First-principles data

CdHg4ZnSe3Te3 (Cm) by AM05 (remark: doubtful: it includes the strain energy of another functional's geometry) => energy of mixing from Cd5ZnSe3Te3 and Hg5ZnSe3Te3 in the Cm structure -4.039 meV/atom